With DFT (r2SCAN), we obtain for MnO(OH) (Cm) a largest atomic moment of 3.21 μB, a magnetisation of 0.00 T and a lead of parallel spins over the best other order of -56 meV per magnetic atom.